BeTiN2 in P-3m1
functional: r2SCAN+rVV10
atomic volume: 10 Å3/atom

ThIr2Si2 in I4/mmm
functional: PBEsol
atomic volume: 17 Å3/atom

Pd$_{2}$PtSn$_{3}$ (0001) in P6$_{3}$/mcm
functional: RPBE
RPBE adsorption energy of C: 3.09 eV

Zr$_{4}$N$_{5}$ in C2/m, point defect He$_{\mathrm{i}}$
functional: r2SCAN
E$_{bind}$ (single He interstitial): -0.68 eV
ΔV on adding one He atom: 1.6 Å3
difference in total cell magnetic moment (with minus without one interstitial He atom): 0.00 μ_B

Cs$_{4}$Sn$_{2}$(O$_{2}$)F$_{10}$ in C2/m
functional: r2SCAN+rVV10
formation energy from the elements: -2.7 eV atom⁻¹

LiAg$_{2}$PO$_{4}$ in I$\bar{4}$
functional: r2SCAN
mass density: 5.39 g/cm3
formation energy with respect to competing phases: 9 meV per atom
cohesive energy per atom: 4.42 eV atom⁻¹

Al$_{3}$BO$_{6}$ in Pnma
functional: HSE06
theoretical electronic band gap: 7.6 eV

NbCuGa$_{2}$ in P4/mmm
functional: PBE
mass density: 8.16 g/cm3
formation energy with respect to competing phases: -25 meV per atom
cohesive energy per atom: 4.22 eV atom⁻¹
Fermi-level density of states: 0.23 per eV per atom

Be$_{3}$Te$_{2}$I$_{2}$ in P$\bar{4}$m2, point defect Li$_{\mathrm{Be}}$
functional: a hydrogen-like model (on r2SCAN+rVV10's band mass)
remark: a hydrogen-like estimate
dopant acceptor ionisation energy from the valence-band edge: 0.22 eV
deepest defect transition level, from the nearer of the VBM and CBM: 0.22 eV

HfO2: monoclinic HfO2 with 1 Cu, 1 F and 1 H added, and 1 O removed, in charge state +1, structure 11ff0f
functional: PBEsol
net change in energy since the start: -1.39 eV

Mg10Pd9Au2 in I4/mmm, (112) surface
functional: r2SCAN
electron work function: 4.2 eV

Na4BaO3 in C2/m
functional: PBEsol
mass density: 3.60 g/cm3

tetragonal Ta$_{5}$Si$_{3}$ (1 0 1)
functional: r2SCAN
electron work function: 4.1 eV

LuCuO$_{2}$ in R$\bar{3}$m
functional: HSE06
theoretical smallest valence-to-conduction band separation at the same k-point: 4.09 eV

LiGaGeO4 in P4122
functional: HSE06
theoretical smallest valence-to-conduction band separation at the same k-point: 4.84 eV

hexagonal WC
functional: r2SCAN+rVV10
mass density: 15.69 g/cm3
formation energy with respect to competing phases: -190 meV per atom
cohesive energy per atom: 8.26 eV atom⁻¹
Fermi-level density of states: 0.14 per eV per atom
measured: density = 15.7 g/cm³ (α, hexagonal, 293 K), cohesive energy = 8.31 eV per atom (hexagonal, atomization energy from thermochemical data at 298 K)

strained Si:Ga ([Ga] = 1×10¹⁶ cm⁻³, ε = +0.35%)
functional: effective-mass theory with HSE06 parameters and dopant level
remark: the next with an even envelope
energy separation to the next level: 25.5 meV

Rb2ZrO3 in Cmcm
functional: r2SCAN+rVV10
formation energy with respect to competing phases: -45 meV per atom

PbCd$_{2}$F$_{6}$ in P$\bar{3}$1m
functional: r2SCAN+rVV10
electron effective mass: 0.69 m_e

Sr$_{2}$Ta$_{3}$N$_{6}$ in C2/m
functional: PBE
formation energy from the elements: -1.1 eV atom⁻¹

cubic Lu$_{2}$Ge$_{2}$O$_{7}$, ion: Cu, by: interstitial
functional: the learned potential PET-MAD (on structures that it relaxed and DFT didn't)
Cu interstitial migration barrier (MLIP): 2.24 eV
3D migration barrier of interstitial Cu (machine-learning potential): 2.24 eV

GaAs: GaAs with 3 As added, in charge state −1, structure efc6e0
functional: PBEsol
net change in energy since the start: -0.26 eV

Na-doped SnSe (10^19.45 cm⁻³) grown at 550 °C with an anion share of 1
functional: r2SCAN
log10 hole carrier concentration (cm-3): 20.14
log10 of the compensating charge concentration in cm⁻³: 14.52
supersaturation of the dopant: -0.262 eV

chalcopyrite CuAlS$_{2}$ in I$\bar{4}$2d
functional: r2SCAN+rVV10
mass density: 3.53 g/cm3
formation energy with respect to competing phases: -53 meV per atom
cohesive energy per atom: 4.48 eV atom⁻¹
measured: density = 3.47 g/cm³ (chalcopyrite)

BaAuSn in Pnma, (101) surface
functional: PBE
surface energy: 0.3 J/m^2

PtPb2 in Fm-3m
functional: r2SCAN
magnetization M: 0.0 μ_B/atom

Ti3Ta2Al3 in P63/mcm
functional: r2SCAN
mass density: 7.03 g/cm3
cohesive energy per atom: 5.34 eV atom⁻¹
Fermi-level density of states: 0.44 per eV per atom

Ba$_{3}$(BO$_{3}$)P in P6$_{3}$/mmc
functional: r2SCAN+rVV10
mass density: 4.73 g/cm3
formation energy with respect to competing phases: -35 meV per atom
cohesive energy per atom: 5.68 eV atom⁻¹

3C-AlGaN$_{2}$ (thickness 20 µm, doping 1.4e16 cm⁻³)
functional: Band-to-band tunnelling model with HSE06 gap and PBE momentum matrix elements
log₁₀ of the tunnelling current density J$_{t}$ at the breakdown voltage: -15.2 A/cm²

Mg$_{4}$Rh$_{3}$PtGa (0 0 1) in Amm2
functional: RPBE
RPBE adsorption energy of H: -0.10 eV
CO adsorption energy (RPBE): -0.35 eV
RPBE adsorption energy of H relative to that of CO: 0.25 eV

SnGeO2 in C2
functional: vdW-DF3-opt2
mass density: 5.09 g/cm3

CaIn$_{2}$O$_{4}$ in Fd$\bar{3}$m
functional: r2SCAN
formation energy from the elements: -2.2 eV atom⁻¹